[DFT (LDA)] CaCoRuGe2 (I-4m2): computed band-gap energy = 0.00 eV
[DFT-PBEsol] AlF6KSn (No. 1): Hill shear modulus = 13.60 GPa, E_Hill = 33.49 GPa, Poisson's ratio νH in the Hill approximation = 0.231, polycrystalline P-wave velocity = 3.219 km s⁻¹, shear sound speed (polycrystalline) = 1.904 km s⁻¹
[MACE-MPA-0 (machine-learned potential)] AuNiSn (No. 129): second-order elastic constant C44 = 7.47 GPa, Poisson's ratio νH in the Hill approximation = 0.421, polycrystalline P-wave velocity = 3.168 km s⁻¹, shear sound speed (polycrystalline) = 1.168 km s⁻¹, Debye temperature (elastic) = 151.1 K
[rSCAN] B2 MnNi, +1.6% uniaxial deformation along [110], cell otherwise fixed: average DOS within approximately ±0.2 eV of the Fermi level = 0.547 states/eV per atom, average Fermi velocity = 4.131 10⁵ m/s, spin polarization near the Fermi level = -41.30 %, largest single-site spin moment (m_max) = 3.868 μ_B
[DD-r²SCANH] AlHO3Sr2 (No. 107): computed band-gap energy = 6.60 eV
[AM05] Ba6S2Se3Te (No. 12) (remark: doubtful: it includes the strain energy of another functional's geometry): ΔH_mix relative to Ba2SeTe (P4/mmm) and Ba2SeS (P4/mmm) = 1.917 meV atom⁻¹
[DFT (LDA)] AlAsBiP (No. 9): heat of formation = -0.10 eV per atom
[DFT-r2SCAN] AsGaIn2Sb2 (No. 156), biaxial ε∥ = +0.75%, (0001) plane: relative change in the (0001) interplanar spacing = -0.399 %
[DFT-HSE06] F6InNaSn (No. 149): average volume per atom = 19.0 Å³ per atom
[HISS] AsTeZn (No. 31): computed band-gap energy = 0.00 eV
[DFT-HSE06] O3PbSr (No. 148): me* = 0.38 m₀
[DFT-r2SCAN] Sc2PSe (C2/m): lattice parameter a = 5.390 Å, lattice parameter b = 5.374 Å, cell length c = 5.375 Å, volumetric mass density = 4.263 g/cc, average nearest-neighbour interatomic distance = 2.687 Å, mean interatomic distance between phosphorus and its 6 nearest neighbouring atoms = 2.690 Å